Relaxed structures from a DFT study of the reaction Ta(CH3)3Cl2* → Ta(CH2)(CH3)2Cl2* + H* on Al-terminated Al3Ta(110) precovered with 7.2 Cl per nm²

They can include metastable forms and reference structures, such as a clean host or a free molecule. Learned potentials proposed many of the starting structures, and made any amorphous part.

A slab (Al66Cl10Ta18), relaxed in rev-vdW-DF2 with the first 48 atoms held:
94
Lattice="10.8783 0 0 -2.7196 12.8247 0 0 0 27.5" pbc="T T F"
Al 1.36 2.138 6
Al 4.079 2.138 6
Al 6.799 2.138 6
Al 9.518 2.138 6
Al -1.36 6.412 6
Al 1.36 6.412 6
Al 4.079 6.412 6
Al 6.799 6.412 6
Al -1.36 10.687 6
Al 1.36 10.687 6
Al 4.079 10.687 6
Al 6.799 10.687 6
Al 0 0 7.36
Ta 2.72 0 7.36
Al 5.439 0 7.36
Ta 8.159 0 7.36
Ta 0 4.275 7.36
Al 2.72 4.275 7.36
Ta 5.439 4.275 7.36
Al 8.159 4.275 7.36
Al 0 8.55 7.36
Ta 2.72 8.55 7.36
Al 5.439 8.55 7.36
Ta 8.159 8.55 7.36
Al 1.36 2.138 8.72
Al 4.079 2.138 8.72
Al 6.799 2.138 8.72
Al 9.518 2.138 8.72
Al -1.36 6.412 8.72
Al 1.36 6.412 8.72
Al 4.079 6.412 8.72
Al 6.799 6.412 8.72
Al -1.36 10.687 8.72
Al 1.36 10.687 8.72
Al 4.079 10.687 8.72
Al 6.799 10.687 8.72
Ta 0 0 10.079
Al 2.72 0 10.079
Ta 5.439 0 10.079
Al 8.159 0 10.079
Al 0 4.275 10.079
Ta 2.72 4.275 10.079
Al 5.439 4.275 10.079
Ta 8.159 4.275 10.079
Ta 0 8.55 10.079
Al 2.72 8.55 10.079
Ta 5.439 8.55 10.079
Al 8.159 8.55 10.079
Al 4.049 2.136 11.427
Al 6.754 2.12 11.416
Al 9.495 2.146 11.406
Al 1.349 2.153 11.425
Al 1.369 6.406 11.425
Al 9.508 6.421 11.409
Al 4.077 10.679 11.408
Al 6.817 10.696 11.429
Al 4.105 6.374 11.452
Al -1.329 10.728 11.455
Al 6.797 6.388 11.595
Al 1.364 10.707 11.585
Ta -0.042 4.289 12.749
Ta 5.422 12.819 12.745
Ta 2.689 0.079 12.75
Ta 5.387 4.189 12.751
Ta 2.746 8.517 12.766
Ta 8.186 8.586 12.771
Al 5.422 0.016 12.891
Al 2.689 4.253 12.915
Al 8.131 4.262 12.929
Al 5.461 8.54 12.949
Al 0.02 8.575 12.946
Al 10.864 0.01 12.953
Al 9.497 2.13 14.04
Al 1.277 2.149 14.143
Al 6.835 2.111 14.13
Al 1.277 6.346 14.136
Al 9.486 6.403 14.074
Al 4.053 10.711 14.08
Al 6.725 10.762 14.136
Al 3.959 6.477 14.155
Al -1.488 10.634 14.162
Al 4.063 2.147 14.255
Cl 5.767 5.465 15.075
Al 7.284 7.732 15.128
Al 1.844 9.369 15.127
Cl 0.333 11.634 15.066
Cl 2.611 5.95 16.028
Cl 8.036 11.247 16.036
Cl 5.709 1.716 16.083
Cl 2.436 2.431 16.099
Cl 8.764 6.306 16.284
Cl 3.33 10.767 16.289
Cl 6.017 8.419 16.721
Cl 0.548 8.699 16.708
